DFT results

According to optPBE-vdW, CoPt₂Cu (P4/mmm) has a mean density of states in a window of roughly ±0.2 eV centred on E_F of 0.799 states/eV per atom, an avg. Fermi velocity v_F of 4.036 10⁵ m/s, a spin polarization P close to the Fermi level of -45.80 % and a maximum atom-resolved spin moment of 1.957 Bohr magnetons.
At the LDA (VWN) level, BaSrGaGe (Amm2) shows a mean density of states in a window of roughly ±0.2 eV centred on E_F of 0.605 states/eV per atom and an avg. Fermi velocity v_F of 2.511 10⁵ m/s.
According to PBEsol, AgCu₂InS₄ (I4̄2m) (at the lattice parameters of AgCu₂GaS₄) has a mean density of states in a window of roughly ±0.2 eV centred on E_F of 0.585 states/eV per atom.
According to rev-vdW-DF2, PtPd (I4₁/amd) has a mean density of states in a window of roughly ±0.2 eV centred on E_F of 1.981 states/eV per atom, an avg. Fermi velocity v_F of 2.768 10⁵ m/s and an energy relative to the CuPt-type phase of 15.95 meV per atom.
According to vdW-DF-cx, Ta3Pd (Cmmm) has a mean density of states in a window of roughly ±0.2 eV centred on E_F of 0.944 states/eV per atom and an avg. Fermi velocity v_F of 4.194 10⁵ m/s.
According to r²SCAN, Hf₂MoVN₂ (Pm) has a mean density of states in a window of roughly ±0.2 eV centred on E_F of 0.547 states/eV per atom, a direction-averaged ω_p of 3.446 eV and a direction-averaged ρλ of 16.46 10⁻¹⁶ Ω m².
According to HSE06, CaMgZn2Al (I-4m2) has a mean density of states in a window of roughly ±0.2 eV centred on E_F of 0.408 states/eV per atom.
According to HSE06, Pt4Zn3Al (I4/mmm) has a mean density of states in a window of roughly ±0.2 eV centred on E_F of 0.182 states/eV per atom, a G_VRH of 81.96 GPa, a VRH Young's modulus of 215.2 GPa, an elastic stiffness c11 of 288.5 GPa, an elastic stiffness c12 of 158.0 GPa and an elastic stiffness c13 of 142.7 GPa.
At the TPSS level, Hf₄IrAu (P4/mmm) shows a mean density of states in a window of roughly ±0.2 eV centred on E_F of 0.499 states/eV per atom.
At the MS1 level, hexagonal titanium diboride (uniaxially strained by -0.75% along [112̄0]) shows a mean density of states in a window of roughly ±0.2 eV centred on E_F of 0.135 states/eV per atom, a strain energy of 1.004 meV per atom and a stress along the uniaxial loading direction (positive for tension) of -4.883 GPa.
At the TPSS level, CoIrAg (I4mm) (at the lattice parameters of CoNiAg) shows a mean density of states in a window of roughly ±0.2 eV centred on E_F of 1.108 states/eV per atom, an avg. Fermi velocity v_F of 2.920 10⁵ m/s, a spin polarization P close to the Fermi level of -4.32 % and a maximum atom-resolved spin moment of 1.370 Bohr magnetons.
At the r²SCAN+D3(BJ) level, 2H-niobium disulphide shows a mean density of states in a window of roughly ±0.2 eV centred on E_F of 0.888 states/eV per atom.
At the r²SCAN level, Zr2PdSb3 (P-4m2) (+3% biaxial strain in the (001) plane) shows a mean density of states in a window of roughly ±0.2 eV centred on E_F of 0.498 states/eV per atom, a strain energy of 21.38 meV per atom and a mean biaxial stress (tension positive) of 4.865 GPa.
According to LDA, Au2CrO2 (P-3m1) (+0.5% biaxial strain in the (0001) plane) (remark: doubtful) has a mean density of states in a window of roughly ±0.2 eV centred on E_F of 0.488 states/eV per atom.
At the HSEsol level, CoBiTe (Pmn2₁) shows a mean density of states in a window of roughly ±0.2 eV centred on E_F of 0.234 states/eV per atom.
According to r²SCAN, Cr7Al2 (P-3m1) has a mean density of states in a window of roughly ±0.2 eV centred on E_F of 0.700 states/eV per atom, a G_VRH of 108.4 GPa, a VRH Young's modulus of 280.3 GPa, an elastic stiffness c11 of 379.6 GPa, an elastic stiffness c12 of 175.3 GPa and an elastic stiffness c13 of 123.6 GPa.
According to LDA (VWN), CoAl₇ (Fm3̄m) has a mean density of states in a window of roughly ±0.2 eV centred on E_F of 0.527 states/eV per atom.
According to r²SCAN, MgRhZn (I4mm) has a mean density of states in a window of roughly ±0.2 eV centred on E_F of 0.248 states/eV per atom, an avg. Fermi velocity v_F of 7.921 10⁵ m/s, a direction-averaged ω_p of 5.411 eV, a basal-plane Drude plasma energy ħω_p of 4.808 eV, a ħω_p,c of 6.450 eV and a direction-averaged ρλ of 13.92 10⁻¹⁶ Ω m².
According to WC, YCu₄Ga₂ (I4/mmm) has a mean density of states in a window of roughly ±0.2 eV centred on E_F of 0.338 states/eV per atom.
At the PBEsol level, CaYZn2Ge2 (P-3m1) (on the lattice of CaYCu2Ge2) shows a mean density of states in a window of roughly ±0.2 eV centred on E_F of 0.372 states/eV per atom.
At the PBEsol level, In₄N₃Sb (P3m1) (at the lattice parameters of In₄N₃As) shows a mean density of states in a window of roughly ±0.2 eV centred on E_F of 0.259 states/eV per atom.
According to HSE06, Ni3Si (I4/mmm) has a mean density of states in a window of roughly ±0.2 eV centred on E_F of 0.332 states/eV per atom and an avg. Fermi velocity v_F of 6.913 10⁵ m/s.
According to HSE12s, Ti2ZnGe3 (Amm2) (+2% biaxial strain in the (100) plane, other dimensions held) has a mean density of states in a window of roughly ±0.2 eV centred on E_F of 0.388 states/eV per atom, a strain energy of 10.04 meV per atom and a mean biaxial stress (tension positive) of 4.925 GPa.
At the MS-B86bl level, TaPd (P4/nmm) (uniaxially strained by -0.8% along [100]) shows a mean density of states in a window of roughly ±0.2 eV centred on E_F of 0.508 states/eV per atom, an avg. Fermi velocity v_F of 4.744 10⁵ m/s, a strain energy of 0.415 meV per atom and a stress along the uniaxial loading direction (positive for tension) of -0.899 GPa.
At the optB88-vdW level, Y3B2 (R-3m) shows a mean density of states in a window of roughly ±0.2 eV centred on E_F of 1.103 states/eV per atom.
At the PBEsol level, Nb₅Mo₃ (P4/mmm) (at a pressure of 1.5 GPa) shows a mean density of states in a window of roughly ±0.2 eV centred on E_F of 0.719 states/eV per atom.
According to BLYP, CaAuAgGe2 (I-4m2) has a mean density of states in a window of roughly ±0.2 eV centred on E_F of 0.329 states/eV per atom.
At the r²SCAN level, ZnCu3 (Fm-3m) shows a mean density of states in a window of roughly ±0.2 eV centred on E_F of 0.280 states/eV per atom and an avg. Fermi velocity v_F of 12.13 10⁵ m/s.
According to vdW-DF-cx, B2 ruthenium aluminide (uniaxial strain ∥ [111]: -4.5%, transverse dimensions constant) has a mean density of states in a window of roughly ±0.2 eV centred on E_F of 0.730 states/eV per atom, an avg. Fermi velocity v_F of 5.903 10⁵ m/s, a direction-averaged ω_p of 8.114 eV, a basal-plane Drude plasma energy ħω_p of 8.057 eV, a ħω_p,c of 8.228 eV and a direction-averaged ρλ of 5.452 10⁻¹⁶ Ω m².
At the r²SCAN level, SrPt₃P (I4mm) (at the lattice parameters of CaPt₃P) shows a mean density of states in a window of roughly ±0.2 eV centred on E_F of 0.600 states/eV per atom, a direction-averaged ω_p of 4.031 eV, a basal-plane Drude plasma energy ħω_p of 3.474 eV, a ħω_p,c of 4.961 eV, a direction-averaged ρλ of 12.40 10⁻¹⁶ Ω m² and a (ρλ)_ab of 17.21 10⁻¹⁶ Ω m².
According to PBEsol, HfAu₂ (P6/mmm) has a mean density of states in a window of roughly ±0.2 eV centred on E_F of 0.461 states/eV per atom and an avg. Fermi velocity v_F of 6.348 10⁵ m/s.
At the HISS level, ordered Ba₂Mg₀.₅Cd₀.₅ (P4/mmm) shows a mean density of states in a window of roughly ±0.2 eV centred on E_F of 0.994 states/eV per atom, a G_VRH of 9.50 GPa, a VRH Young's modulus of 22.98 GPa, an elastic stiffness c11 of 28.57 GPa, an elastic stiffness c12 of 5.69 GPa and an elastic stiffness c13 of 7.73 GPa.